DFT results

formula	space group	system	method	remark	result
WZnAl2	I-4m2, no. 119	(100) slab, 3.7 Å thick layer	r²SCAN	-	surface energy 2.29 J/m²
Ga4NP2As	Pmm2, no. 25	neutral vacancy on the As sublattice, 32 atoms/cell	HSE	-	computed gap between filled and empty levels 0.000 eV
Ag5Al3	R3m, no. 160	(11-20) slab, 7.3 Å thick layer	r²SCAN	-	work function 4.27 eV
Ba2OHI	-	thin (100)-oriented layer, roughly 12 angstroms thick, using the ordered phase's crystallographic axes, outermost barium atoms replaced by calcium	HSE	-	computed smallest direct gap 4.384 eV
InAl2NAs2	Cm, no. 8	-	LDA	doubtful: it includes the strain energy of another functional's geometry	formation energy -0.54 eV per atom
c-Zr3N4	I-43d, no. 220	Co atom occupying a Zr lattice site, 1 out of 12	r2SCAN+rVV10	doubtful: the moment doesn't fit the electron count, so bands are partly filled on this k-mesh	net spin moment of the cell 1.326 μB; largest spin moment on one atom 1.535 μB
In5Sn	R32, no. 155	(10-10) slab, 8.2 Å thick layer	r²SCAN	-	work function 4.02 eV
Au2CuSn4	C2/m, no. 12	(001) slab, 17.6 Å thick layer	HSE12	-	work function 4.39 eV
zinc-blende InSb	F-43m	Ti substituting for In, 1 in 16	r²SCAN	doubtful	substitution energy 0.75 eV
Ti4NbCN4	R-3m, no. 166	neutral vacancy on the Ti sublattice (next to 6 N), 40-site supercell, all Δμ = 0 relative to the elemental phases	MACE-MPA-0 (machine-learned potential)	-	formation energy 3.78 eV
BaRhBiO6	P312, no. 149	neutral native Bi interstitial, 27 atoms/cell	SCAN0	-	net spin moment of the cell 1 μB; largest spin moment on one atom 0.687 μB
La3Al2	P4/mbm, no. 127	-	r2SCAN+D3(BJ)+SOC	-	density of states within about 0.4 eV of the Fermi level 1.117 states/eV per atom